Calculated properties

Q: What does SCAN+rVV10 give for a neutral P vacancy (site 4 of 4) in In6P4AsSb in C2 (36-atom cell, from the pure elements) (remark: doubtful: it includes the strain energy of another functional's geometry)?
A: The formation energy E_f is 2.12 eV.

Task: estimate the DFT-PBEsol result for a neutral vacant Hf site (VHf) in CoHf2Ni3Si4 in P-4m2 (40 atoms per supercell, pure elements as reference).
Answer: formation energy E_f 4.12 eV

Q: What does DFT (r2SCAN) give for a neutral Se-on-Sn antisite in Pb3SnSSe3 in P1 (32-atom cell, from the pure elements)?
A: The formation energy E_f is 1.84 eV.

Q: What does hybrid DFT (HSE06) give for a neutral vacant C site (VC) (5-fold site) in CRb in Pnma (supercell size: 32 atoms, chemical potential limit: Rb-rich)?
A: The formation energy E_f is 4.08 eV.

Task: estimate the PET-OMAD-S (machine-learned potential) result for a neutral vacant Te site (VTe) (site 7 of 8) in BiGe2Sb3Te8 in Cm (42 atoms per supercell, pure elements as reference) (remark: doubtful: it includes the strain energy of another functional's geometry).
Answer: formation energy E_f 1.67 eV

Q: What does PET-MAD-S 1.6 (machine-learned potential) give for a neutral Ag-on-Mg antisite (AgMg) in Ag5CuMg2 in Pbam (32 atoms per supercell, pure elements as reference)?
A: The formation energy E_f is 0.53 eV.

Task: estimate the DFT-PBEsol result for a neutral vacant Mg site (VMg) (site 1 of 2) in H16Mg7Ti in Fm-3m (24 atoms per supercell, pure elements as reference).
Answer: formation energy E_f 1.73 eV

Task: estimate the DFT-PBEsol result for a neutral vacant Y site (VY) (site 2 of 2) in C3MoY3 in Cmcm (28 atoms per supercell, pure elements as reference).
Answer: formation energy E_f 5.50 eV

Task: estimate the SCAN result for a neutral Nb vacancy in NbNi2Al3 in P4/mmm (24-atom cell, from the pure elements) (remark: doubtful: it includes the strain energy of another functional's geometry).
Answer: formation energy E_f 2.15 eV

Task: estimate the rev-vdW-DF2 result for a neutral Sb-on-Te antisite (SbTe) (3-fold site) in BiSb2Te4 in R-3m (28 atoms per supercell, pure elements as reference) (remark: doubtful: it includes the strain energy of another functional's geometry).
Answer: formation energy E_f -0.07 eV

Q: What does hybrid DFT (HSE06) give for a neutral Sr-on-In antisite (site 1 of 3) in Sr2Ag3In4Sn in P-4m2 (30-atom cell, from the pure elements) (remark: doubtful: it includes the strain energy of another functional's geometry)?
A: The formation energy E_f is 0.89 eV.

Task: estimate the hybrid DFT (HSE06) result for a neutral Sr vacancy (site 1 of 2) in Sr3TiAl2O9 in P-3m1 (45-atom cell, from the pure elements) (remark: doubtful: it includes the strain energy of another functional's geometry).
Answer: formation energy E_f 10.95 eV

Task: estimate the hybrid DFT (HSE06) result for a neutral vacant vanadium site (Va_V) (site 5 of 7) in Cr3V13 in Amm2 (supercell size: 32 atoms, chemical potential limit: Cr-rich) (remark: doubtful: it includes the strain energy of another functional's geometry).
Answer: formation energy E_f 3.28 eV

Q: What does MACE-MPA-0 (machine-learned potential) give for a neutral Y vacancy (next to 4 Bi and 2 S) in Y5Bi4S in I4/m (30-atom cell, from the pure elements)?
A: The formation energy E_f is 2.20 eV.

Task: estimate the DFT (r2SCAN) result for a neutral Cd vacancy (site 3 of 3) in Cd3ZnSe2Te2 in Pm (32-atom cell, from the pure elements).
Answer: formation energy E_f 2.94 eV

Task: estimate the r2SCAN+D3(BJ) result for a neutral vacant Zr site (VZr) in Hf2S4Te2Zr in P3m1 (36 atoms per supercell, pure elements as reference).
Answer: formation energy E_f 5.19 eV